Simulation summary

When Li2Ba5W3O15 [P6_3mc] is calculated with HSE06 hybrid DFT, the calculated E_g is 3.40 eV.